Q: What does r²SCAN give for an Ir atom inserted into amorphous WO3 (for q = +1, averaged over cells with only the lowest-energy site of each counted) (remark: this method missed its lab check; a learned potential made the glass; charge or spin leaves the guest in some cells; an electronic state is unsure)?
A: The shortest interatomic distance from Ir is 1.93 Å.

Task: estimate the r²SCAN result for a single Ir interstitial in borosilicate glass containing four B per 15 Si atoms (for q = -1, averaged over cells with only the lowest-energy site of each counted) (remark: this method missed its lab check; the glass is a bond-switching model).
Answer: shortest interatomic distance from Ir 1.98 Å